Simulation summary

| Crystal | Symmetry | Theory | Mean distance from the Hf site to its 6 nearest neighbours [Å] |
|---|---|---|---|
| monoclinic Hf2 Pt1 S4 Se2 | C2/m, #12 | r²SCAN+D3(BJ) | 2.560 |
| monoclinic ordered HfS1.5Se0.5 | Pm, #6 | r²SCAN+rVV10 | 2.574 |
| monoclinic As2 Ba1 Hf1 O8 | C2/m, #12 | DFT-HSE06 | 2.069 |
| HfGe3S2Se6 | Pm | r²SCAN+D3(BJ) | 2.621 |
| monoclinic Hf1 Mo1 S4 | Pm, #6 | r²SCAN+D3(BJ) | 2.526 |
| monoclinic Ge1 Hf3 O8 | C2/m, #12 | DFT-r2SCAN | 2.083 |
| monoclinic Hf1 N3 Nb1 V1 | Cm, #8 | DFT-r2SCAN | 2.226 |
| monoclinic Ca1 Hf1 K2 S4 | P2/m, #10 | DFT-HSE06 | 2.597 |